Ti4RhCo (P4/mmm), (101) surface, 11.4 Å film | r2SCAN+rVV10 | magnetization M: 0.1 μB per atom
NdBi2O4I (P4/mmm) | SOGGA11 | magnetization M: 0.4 μB per atom